gaseous In(OSiH3), name: (siloxo)indium by ωB97M-V without VV10//ωB97X-D3(BJ) (remark: not checked against measurements) -> mean static electronic polarizability 10.9 Å³